Simulation summary

Formula  Symmetry  System  Theory  Remark  Result
α-AlF3(01-12) with one added AlF3 unit  -  reaction Al* + 3 F* + 2 Hacac(g) → AlF(acac)2(g) + 2 HF(g) at the added Al atom (originally bonded to 5 F), 1.92 nm² cell  r2SCAN+rVV10  this method missed its lab check on which materials etch  overall reaction energy, normalized per atom removed 2.40 eV
neutral Pd atom interacting with a neutral Sb atom in vacuum  -  lowest electronic state found, relative to the separated-atom limit  scalar-relativistic Hartree-Fock  not checked against measurements  V(r = 1.4 Å) 46.92 eV; V(r = 1.5 Å) 29.91 eV; V(r = 1.6 Å) 18.97 eV; V(r = 1.8 Å) 7.312 eV; V(r = 2 Å) 2.469 eV; V(r = 2.2 Å) 0.538 eV
reaction Ru(dmbd)(CO)* → Ru(dmbd)* + CO* on Ru/Si-terminated CsCl-type RuSi(110)  -  dmbd: 2,3-dimethylbutadiene  optB88-vdW//rev-vdW-DF2  this method puts whole depositions too far uphill  energy of reaction with all species adsorbed separately 0.11 eV
monoclinic HfO2(001) between Ti3AlC(001) electrodes  -  added O atom (bonded to 6 Ti at 2.02 to 2.11 Å; 2.1 Å into the electrode from the electrode's outer plane) at O on C's site (2.1 Å into the electrode from the electrode's outer plane) in a stack  r2SCAN ΔSCF  atoms' shifts narrowly missed their lab check; one small model of the interface; the stack's own moments are left out  E_B(O 1s) relative to E_F, calibrated to one measured peak 532.42 eV
Al1 Ru1  Pm-3m  under uniaxial tension along [111], all other stress components relaxed  r²SCAN  run without spin, though a magnetic state lies lower at the highest stress  separation of the ruthenium–aluminum neighbours most extended by the load at 12.5% applied tensile strain 2.904 Å
fluorinated bixbyite In2O3(111) with 3.4 F/nm²  -  reaction In* + 3 F* + 2 CH4(g) → In vacancy + InF(CH3)2(g) + 2 HF(g) at a top In atom (originally bonded to 3 O and 3 F), simulation cell with a 1.78 nm² cross-section parallel to the surface  r2SCAN+rVV10  this method missed its lab check on which materials etch  overall reaction energy, normalized per atom removed 8.01 eV
Σ75 (3 -4 0)/(2 -11 10) asymmetric GB (52.2°) of CsCl-type RhAl with Al occupying Rh sites  -  6.01 antisite defects per nm², lowest-energy structure found  LAK + Landauer transport  the same calculation in r2SCAN missed its lab check on pure metals' clean boundaries  RA 5.27 fΩ m²; mean reflection coefficient for electrons arriving from the (3 -4 0) grain 68.2 %; mean reflection coefficient for electrons arriving from the (2 -11 10) grain 68.0 %; Landauer conductance per unit cross-sectional area 0.1291 ×10¹⁵ S/m²
the gas-phase dissociation HNSi → SiN + H  -  parent molecule: iminosilylene  ωB97M-V//ωB97X-D3(BJ)  not checked against measurements  bond dissociation energy D_0 5.47 eV
the reaction CH3C(CH3)CH3* → CH3CCH3* + CH3* on N/Ti-terminated TiN(100)  -  -  rev-vdW-DF2  this method missed its lab check  activation energy from the adsorbed reactant 2.08 eV
α-quartz SiO2  -  defect pair of the O self-interstitial and an As-for-Si substitution, most stable geometry for each charge state  r²SCAN  not checked against measurements  (+/0) donor level above the valence band 1.24 eV; pressure coefficient of the (+1/0) charge transition level with respect to the valence band edge 16 meV/GPa; pressure coefficient of E_C − ε(+1/0) 77 meV/GPa
Ga1 N1  -  As-for-Ga substitution, q = +2, defect density 1×10²⁰ cm⁻³, without phonon-carrier scattering, orientational average  PBEsol (partly with r2SCAN force constants) + T-matrix and Boltzmann transport  the same calculation in r2SCAN missed its lab check on dopants that give free carriers; the defect's scattering is probably a little low  decrease in the lattice contribution to the thermal conductivity at room temperature 25 %; thermal resistivity increment ΔW (300 K) 1.5 m K/kW
amorphous indium zinc oxide with an atomic In:Zn ratio of 2:1  -  Zn atom (bonded to 4 O; 3.49 Å from the defect) at an O vacancy holding two H (charge +2; as one H on metal and a hydroxyl; the missing O was bonded to 2 In and 2 Zn; nearest metals In at 2.0 Å, Zn at 2.1 Å, In at 2.7 Å, Zn at 3.3 Å and Zn at 3.4 Å)  HSE06 on r2SCAN geometries  such values missed their lab check; a learned potential made the glass  C_Q (e²qQ/h) of ⁶⁷Zn -25.2 MHz